the reaction CHC(O)CHCO* + O* → CC(O)CHCO* + OH* on Ru(10-11) | RPBE//rev-vdW-DF2 (remark: not checked against measurements) | reaction energy (each species adsorbed separately): 0.30 eV